We ran HSE06 on a neutral N vacancy (next to 6 W) in NbW4CrN6 [P-6m2] (48-atom cell, from the pure elements) (remark: not the ground state; doubtful: it includes the strain energy of another functional's geometry) and found that its formation enthalpy is 0.11 eV.
We ran r2SCAN+SOC on a neutral barium interstitial in Ga4Pd3Ba [P4/mmm] (32-atom cell, chemical potentials of the pure elements) (remark: doubtful: it includes the strain energy of another functional's geometry) and found that its formation enthalpy is 3.23 eV.
When a neutral vacancy on the niobium sublattice (site 2 of 3) in Nb3Ta5C2N2 [P3m1] (48-atom cell, chemical potentials of the pure elements) is calculated with r2SCAN+SOC, the formation enthalpy is 3.11 eV.
When a neutral vacancy on the nitrogen sublattice (site 8 of 8) in AlGaIn6N8 [Pm] (32-atom cell, chemical potentials of the pure elements) is calculated with HSE06 (remark: doubtful: it includes the strain energy of another functional's geometry), the formation enthalpy is 1.75 eV.
We ran r2SCAN+SOC on a neutral Ca vacancy (next to 3 Au, 1 Ca and 12 Pd) in Ca3Pd8Au [Cm] (36-atom cell, from the pure elements) (remark: doubtful: it includes the strain energy of another functional's geometry) and found that its formation enthalpy is 3.91 eV.
When a neutral manganese-on-scandium antisite in MnZr3Sc3As2 [P31m] (27-atom cell, chemical potentials of the pure elements) is calculated with r²SCAN (remark: doubtful: it includes the strain energy of another functional's geometry), the formation enthalpy is 0.42 eV.
We ran PBEsol on a neutral vacancy on the oxygen sublattice (next to 1 Pb and 1 Ta) in PbTa2K3O9 [P-3m1] (30-atom cell, chemical potentials of the pure elements) and found that its formation enthalpy is 0.10 eV.
We ran PET-OMat-S+D3(BJ) (machine-learned potential) on a neutral selenium interstitial in BiK3As6Se12 [P-3] (44-atom cell, chemical potentials of the pure elements) and found that its formation enthalpy is 0.71 eV.